DFT results

GeBr3⁺ formation from gas-phase GeHBr3 (e⁻ + GeHBr3 → GeBr3⁺ + H + 2e⁻) by r2SCAN-D4//ωB97X-D3(BJ) (remark: not checked against measurements) => thermodynamic threshold (T = 0 K) 11.18 eV
gas-phase ion-pair formation e⁻ + GeHMe2Cl → GeHMe2⁺ + Cl⁻ + e⁻ by CCSD(T)//ωB97X-D3(BJ) (remark: not checked against measurements) => thermodynamic threshold (T = 0 K) 7.63 eV
the gas-phase dissociative electron attachment e⁻ + Sr(C5Me5)2 → Sr(C5Me5)⁻ + C5Me5 by ωB97M-V//ωB97X-D3(BJ) (remark: not checked against measurements) => thermodynamic threshold (T = 0 K) 2.63 eV
dissociative electron attachment to gas-phase TaO2Cl yielding TaOCl⁻ + O by r2SCAN-D4//ωB97X-D3(BJ) (remark: not checked against measurements) => thermodynamic threshold (T = 0 K) 5.30 eV
gas-phase DEA reaction SnCl3I + e⁻ → SnCl2I + Cl⁻ by CCSD(T)//ωB97X-D3(BJ) (remark: not checked against measurements) => thermodynamic threshold (T = 0 K) -0.01 eV
gas-phase DEA reaction SbFCl + e⁻ → SbF + Cl⁻ by r2SCAN-D4//ωB97X-D3(BJ) (remark: not checked against measurements) => thermodynamic threshold (T = 0 K) -0.18 eV
gas-phase dissociative electron attachment e⁻ + Si(allyl)(OMe)3 → Si(OMe)3⁻ + allyl by B2GP-PLYP-D3(BJ)//ωB97X-D3(BJ) (remark: not checked against measurements) => thermodynamic threshold (T = 0 K) 2.12 eV
gas-phase dissociative electron attachment e⁻ + PdMe2 → PdMe⁻ + CH3 by ωB97M-V//ωB97X-D3(BJ) (remark: not checked against measurements) => thermodynamic threshold (T = 0 K) 1.09 eV
the gas-phase ion-pair formation e⁻ + AlCl2(NHtBu) → AlCl(NHtBu)⁺ (rearranged) + Cl⁻ + e⁻ by r2SCAN-D4//ωB97X-D3(BJ) (remark: not checked against measurements) => thermodynamic threshold (T = 0 K) 8.02 eV
gas-phase dissociative electron attachment e⁻ + ZnEt(NHMe) → Zn(NHMe) + C2H5⁻ by PBE0-D3(BJ)//ωB97X-D3(BJ) (remark: not checked against measurements) => thermodynamic threshold (T = 0 K) 3.23 eV
ScF⁺ formation from gas-phase ScF2 (e⁻ + ScF2 → ScF⁺ + F + 2e⁻) by r2SCAN-D4//ωB97X-D3(BJ) (remark: not checked against measurements) => thermodynamic threshold (T = 0 K) 13.07 eV
CF2ICFI + F⁺ + 2e⁻ channel in the electron ionization of gas-phase CF2ICF2I, parent molecule: tetrafluoro-1,2-diiodoethane by r2SCAN-D4//ωB97X-D3(BJ) => thermodynamic threshold (T = 0 K) 22.17 eV
reaction GaCl3(OH2)(g) + e⁻ → GaCl3(g) + H2O⁺(g) + 2e⁻ by CCSD(T)//ωB97X-D3(BJ) (remark: not checked against measurements) => thermodynamic threshold (T = 0 K) 13.34 eV
gas-phase dissociative ionization e⁻ + GeH3(NHtBu) → GeH2(NHtBu)⁺ + H + 2 e⁻ by ωB97M-V//ωB97X-D3(BJ) (remark: not checked against measurements) => thermodynamic threshold (T = 0 K) 9.75 eV
the gas-phase ion-pair formation e⁻ + Co(CO)2(NO)(PH3) → Co(CO)2(NO)⁻ + PH3⁺ + e⁻ by B2GP-PLYP-D3(BJ)//ωB97X-D3(BJ) (remark: not checked against measurements) => thermodynamic threshold (T = 0 K) 9.48 eV
gas-phase dissociative electron attachment e⁻ + AsPhCl2 → AsPhCl + Cl⁻ by ωB97M-V//ωB97X-D3(BJ) (remark: not checked against measurements) => thermodynamic threshold (T = 0 K) -0.39 eV
gas-phase DEA reaction GeCl(OH)2 + e⁻ → Ge(OH)2 + Cl⁻ by ωB97M-V//ωB97X-D3(BJ) (remark: not checked against measurements) => thermodynamic threshold (T = 0 K) -1.80 eV
the gas-phase ion-pair formation e⁻ + Co(CO)(NO)(N2) → Co(CO)(N2)⁺ + NO⁻ + e⁻ by PBE0-D3(BJ)//ωB97X-D3(BJ) (remark: not checked against measurements) => thermodynamic threshold (T = 0 K) 8.22 eV
WH3 + H⁺ + 2e⁻ channel in the electron ionization of gas-phase WH4 by B2GP-PLYP-D3(BJ)//ωB97X-D3(BJ) (remark: not checked against measurements) => thermodynamic threshold (T = 0 K) 16.47 eV
breakup of a free Fe(PF3) molecule into atomic iron and PF3⁻ on electron capture by CCSD(T)//ωB97X-D3(BJ) (remark: not checked against measurements; a ground state's spin is unsure) => thermodynamic threshold (T = 0 K) 0.29 eV
gas-phase dissociative electron attachment e⁻ + Hf(vinyl)(OMe)3 → Hf(OMe)3⁻ + C2H3 by PBE0-D3(BJ)//ωB97X-D3(BJ) (remark: not checked against measurements) => thermodynamic threshold (T = 0 K) 3.33 eV
gas-phase dissociative ionization e⁻ + Sb(NMe2)2 → Sb(NMe2)⁺ + NMe2 + 2 e⁻ by B2GP-PLYP-D3(BJ)//ωB97X-D3(BJ) (remark: not checked against measurements; spin-contaminated) => thermodynamic threshold (T = 0 K) 8.94 eV
the gas-phase ion-pair formation e⁻ + MoO2Cl2(SMe2) → MoO2Cl2⁻ + Me2S⁺ + e⁻ by r2SCAN-D4//ωB97X-D3(BJ) (remark: not checked against measurements) => thermodynamic threshold (T = 0 K) 6.56 eV
dissociative electron attachment to gas-phase TaOBr2 yielding TaBr2⁻ + O by CCSD(T)//ωB97X-D3(BJ) (remark: not checked against measurements; a ground state's spin is unsure) => thermodynamic threshold (T = 0 K) 6.38 eV
the gas-phase dissociative ionization e⁻ + CHFClBr → CHClBr⁺ + F + 2 e⁻ by r2SCAN-D4//ωB97X-D3(BJ) => thermodynamic threshold (T = 0 K) 12.70 eV
the gas-phase ion-pair formation e⁻ + Zr(OMe)3(SMe) → Zr(OMe)3⁺ + SMe⁻ + e⁻ by ωB97M-V//ωB97X-D3(BJ) (remark: not checked against measurements) => thermodynamic threshold (T = 0 K) 7.70 eV
GaH⁺ formation from gas-phase GaHCl (e⁻ + GaHCl → GaH⁺ + Cl + 2e⁻) by B2GP-PLYP-D3(BJ)//ωB97X-D3(BJ) (remark: not checked against measurements) => thermodynamic threshold (T = 0 K) 11.29 eV
the gas-phase dissociative electron attachment e⁻ + SbCl2(OEt) → SbCl2⁻ + OEt by CCSD(T)//ωB97X-D3(BJ) (remark: not checked against measurements; a ground state's spin is unsure; a structure keeps a stray imaginary mode) => thermodynamic threshold (T = 0 K) 1.35 eV
dissociative electron ionisation of an isolated FeCl2(CO)2 molecule into FeCl2(CO)⁺, neutral CO and 2 outgoing electrons by B2GP-PLYP-D3(BJ)//ωB97X-D3(BJ) (remark: not checked against measurements) => thermodynamic threshold (T = 0 K) 10.07 eV
gas-phase dissociative electron attachment e⁻ + Ru(allyl)Cl(CO)2 → Ru(allyl)(CO)2⁻ + Cl by PBE0-D3(BJ)//ωB97X-D3(BJ) (remark: not checked against measurements) => thermodynamic threshold (T = 0 K) 1.36 eV
gas-phase dissociative ionization e⁻ + MoO2Cl(OMe) → MoO2(OMe)⁺ + Cl + 2 e⁻ by CCSD(T)//ωB97X-D3(BJ) (remark: not checked against measurements; some of this molecule's thresholds have a large triples correction) => thermodynamic threshold (T = 0 K) 12.82 eV
the gas-phase ion-pair formation e⁻ + InMe2(iPr) → InMe2⁻ + iPr⁺ + e⁻ by B2GP-PLYP-D3(BJ)//ωB97X-D3(BJ) (remark: not checked against measurements) => thermodynamic threshold (T = 0 K) 8.35 eV